Simulation summary

ZrSSe (P63mc), neutral Zr interstitial, 24-atom cell by GFN1-xTB (tight binding) (remark: doubtful: it relaxed to a cell whose proportions differ from the given one's by over 8%) → density of states within about 0.4 eV of the Fermi level 0.824 states/eV per atom
OsO3 (Pm-3m, #221), H-for-O substitution, site fraction 1/24 by r²SCAN (remark: doubtful) → density of states within about 0.4 eV of the Fermi level 0.393 states/eV per atom
VTa5C6 (P-3m1, #164) by r²SCAN → density of states within about 0.4 eV of the Fermi level 0.347 states/eV per atom
Rb2SbBr6 (Fm-3m, #225), neutral C interstitial, 36-atom supercell by PBEsol (remark: doubtful) → density of states within about 0.4 eV of the Fermi level 0.175 states/eV per atom
RuMoN2 (P63/mmc, #194), Sn-for-Mo substitution, dopant: Sn, 12.5% by PBE → density of states within about 0.4 eV of the Fermi level 0.754 states/eV per atom
HfZrTiN3 (P3m1), Na substituting for Zr, 1 in 4 by PBE → density of states within about 0.4 eV of the Fermi level 0.332 states/eV per atom
Mo3W4N7 (P-6m2, #187) by PBEsol → density of states within about 0.4 eV of the Fermi level 0.532 states/eV per atom
InAgTe2 (R3m, #160), neutral In vacancy defect, 28-atom supercell by PBEsol → density of states within about 0.4 eV of the Fermi level 0.355 states/eV per atom
ordered Zr0.5Ti0.5N (R-3m, #166), neutral Zr antisite on the Ti site, 28-atom supercell by PBEsol → density of states within about 0.4 eV of the Fermi level 0.394 states/eV per atom
Ti4HfS5Se5 (P3m1, #156), As-for-S substitution (site 3 of 5), dopant: As, 20% by LDA → density of states within about 0.4 eV of the Fermi level 0.327 states/eV per atom
ordered WSi1.5Ge0.5 (Amm2, #38) by LAK → density of states within about 0.4 eV of the Fermi level 0.109 states/eV per atom
Hf2TiC2N (I4mm, #107), Mo-for-Hf substitution (next to 2 C and 4 N), site fraction 1/10 by PBE → density of states within about 0.4 eV of the Fermi level 0.224 states/eV per atom
Au7Cu (Fm-3m, #225), Pt-for-Cu substitution, site fraction 1/4 by PBE → density of states within about 0.4 eV of the Fermi level 0.304 states/eV per atom
TiWCN (P3m1), Zr substituting for Ti, 11.1% Zr by PBE → density of states within about 0.4 eV of the Fermi level 0.322 states/eV per atom, spin polarisation near the Fermi level -6.81 %, net spin moment of the cell 7.279 μB, largest spin moment on one atom 0.583 μB
ordered Ge1.5Si1.5C (R3m, #160), As-for-Si substitution (next to 3 C and 1 Si), site fraction 1/12 by PW91 → density of states within about 0.4 eV of the Fermi level 0.125 states/eV per atom
MoTiW2O8 (Cm, #8), N-for-O substitution (site 6 of 8), dopant: N, 6.25% by r2SCAN+rVV10 → density of states within about 0.4 eV of the Fermi level 0.201 states/eV per atom
NiAs-type CrTe (P63/mmc) by BLYP → density of states within about 0.4 eV of the Fermi level 0.465 states/eV per atom, spin polarisation near the Fermi level 91.40 %, largest spin moment on one atom 4.118 μB; vs expt.: ordered moment = 2.45 μB (NiAs type, for Cr)
Nb3TaAs2P2 (Pmm2, #25) by PBEsol → density of states within about 0.4 eV of the Fermi level 0.237 states/eV per atom
AlRh3 (P63/mmc, #194) by PBEsol → density of states within about 0.4 eV of the Fermi level 0.987 states/eV per atom
AgScGe (P31m, #157) by PBEsol → density of states within about 0.4 eV of the Fermi level 0.253 states/eV per atom
TaFePtNi (P4mm) by PBE → density of states within about 0.4 eV of the Fermi level 0.950 states/eV per atom, spin polarisation near the Fermi level -38.65 %, largest spin moment on one atom 2.881 μB
inverse Heusler CoMn2Si by PBEsol (remark: doubtful) → density of states within about 0.4 eV of the Fermi level 0.691 states/eV per atom, largest spin moment on one atom 2.658 μB
Ta3CN2 (Cm, #8), O-for-N substitution (site 1 of 2), site fraction 1/12 by LDA → density of states within about 0.4 eV of the Fermi level 0.366 states/eV per atom
Ni7Pt5Fe4 (P-4m2, #115) by PBEsol → density of states within about 0.4 eV of the Fermi level 0.901 states/eV per atom, spin polarisation near the Fermi level -51.54 %, largest spin moment on one atom 3.027 μB
VTaTi2Si4 (Pmm2, #25) by PBE → density of states within about 0.4 eV of the Fermi level 0.575 states/eV per atom
Mo3TaS8 (P-6m2, #187), N-for-S substitution (site 1 of 4), dopant: N, 12.5% by PBE+D3(BJ) → density of states within about 0.4 eV of the Fermi level 0.074 states/eV per atom
CrWB8 (C2/m, #12), neutral B vacancy defect (site 3 of 4), 30-atom supercell by PBEsol → density of states within about 0.4 eV of the Fermi level 0.240 states/eV per atom
GaAu5 (R32, #155), neutral Au vacancy defect (next to 10 Au and 2 Ga), 24-atom supercell by PBEsol → density of states within about 0.4 eV of the Fermi level 0.347 states/eV per atom
rocksalt ScAs, neutral F interstitial, 32-atom supercell by PBEsol → density of states within about 0.4 eV of the Fermi level 0.164 states/eV per atom
Sn8GaAlIn2P4 (P-6m2, #187) by LDA → density of states within about 0.4 eV of the Fermi level 0.431 states/eV per atom
Mo3C2P (R32, #155), Te-for-C substitution, site fraction 1/8 by PBE → density of states within about 0.4 eV of the Fermi level 0.394 states/eV per atom
BaTi2As2O (P4/mmm), neutral Ti interstitial, 24-atom cell by PBEsol → density of states within about 0.4 eV of the Fermi level 0.688 states/eV per atom